WP2(111) grown on Mo(111) by r2SCAN+rVV10 -> interfacial work of separation 3.98 J/m2, minimum distance across the interface d_min 2.32 Å, contact potential difference 0.637 eV